Zn2Pt3O8 (space group C2/m), electrons by HSE06 + spin-orbit coupling → Seebeck coefficient at 600 K and a carrier concentration of 1e+18 cm⁻³ -708 uV/K, Seebeck coefficient at 600 K and a carrier concentration of 1e+19 cm⁻³ -510 uV/K, Seebeck coefficient at 600 K and a carrier concentration of 1e+20 cm⁻³ -314 uV/K, Seebeck coefficient at 600 K and a carrier concentration of 1e+21 cm⁻³ -136 uV/K
Cu2ZnSiSe3S (space group Cm), at T = 600 K by DFT-r2SCAN → κ_lat (a axis) 2.4 W m-1 K-1, κph ∥ b 2.5 W m-1 K-1, phonon thermal conductivity parallel to c 2.4 W m-1 K-1
BiSbTe (space group Pnma), electrons by HSE06 + spin-orbit coupling → peak τ-scaled power factor σS²/τ at 300 K 12 ×10¹⁰ W/(m K² s), peak τ-scaled power factor σS²/τ at 600 K 35 ×10¹⁰ W/(m K² s), peak τ-scaled power factor σS²/τ at 900 K 57 ×10¹⁰ W/(m K² s)
Gd5V2O12 (space group C2) by r2SCAN+U and HSE06 (remark: signs depend on the cell's orientation) → e14 component of the piezoelectric stress tensor 0.04 C/m2, e16 component of the piezoelectric stress tensor -0.07 C/m2, e21 component of the piezoelectric stress tensor 0.19 C/m2, e22 component of the piezoelectric stress tensor 1.11 C/m2, e23 component of the piezoelectric stress tensor 0.42 C/m2, e25 component of the piezoelectric stress tensor -0.09 C/m2
CaAg2P4O12 (space group P4/nbm) by DFT-r2SCAN → phonon cutoff frequency 1337 cm⁻¹, highest zone-center longitudinal optical phonon frequency 1334 cm⁻¹, arithmetic mean of the phonon frequencies 477 cm⁻¹, Debye temperature from the mean phonon frequency 916 K, widest phononic band gap 94 cm⁻¹, zero-point energy 88.8 meV atom⁻¹
KTb2CuS4 (space group Cmcm) by DFT-r2SCAN → phonon cutoff frequency 334 cm⁻¹, highest zone-center longitudinal optical phonon frequency 334 cm⁻¹, arithmetic mean of the phonon frequencies 174 cm⁻¹, Debye temperature from the mean phonon frequency 334 K, widest phononic band gap 24 cm⁻¹, zero-point energy 32.4 meV atom⁻¹
AlH3 (space group Cmcm), at 600 K by DFT-r2SCAN → 50% thermal conductivity accumulation frequency at 100 nm grain size 156 cm⁻¹, 90% thermal conductivity accumulation frequency at 100 nm grain size 287 cm⁻¹
alpha-V2O5 (space group Pmmn), at T = 600 K by r2SCAN+rVV10 → median vg of heat-carrying phonons along the κ_max direction 3.2 km s⁻¹, median lifetime of phonons carrying heat along the best-conducting direction 1.6 ps
SnP3O9 (space group P312), electrons by r2SCAN + spin-orbit coupling → peak τ-scaled power factor σS²/τ at 300 K 3.8 ×10¹⁰ W/(m K² s), peak τ-scaled power factor σS²/τ at 600 K 6.7 ×10¹⁰ W/(m K² s), peak τ-scaled power factor σS²/τ at 900 K 7.1 ×10¹⁰ W/(m K² s)
double perovskite Eu2HoTaO6, at T = 600 K by DFT-r2SCAN → κ_lat (a axis) 2.1 W m-1 K-1, κph ∥ b 2.1 W m-1 K-1, phonon thermal conductivity parallel to c 2.2 W m-1 K-1
CrUSe3 (space group Pnma), at T = 600 K by DFT-r2SCAN → 50% thermal conductivity accumulation frequency at 100 nm grain size 39 cm⁻¹, 90% thermal conductivity accumulation frequency at 100 nm grain size 128 cm⁻¹
double perovskite Sr2YBiO6, at T = 300 K by DFT-r2SCAN → intragrain lattice thermal conductivity along a for a grain size of 100 nm 2.4 W m-1 K-1, lattice thermal conductivity along the b axis within a single 100 nm grain 2.4 W m-1 K-1, κL ∥ c (within one 100 nm grain) 2.5 W m-1 K-1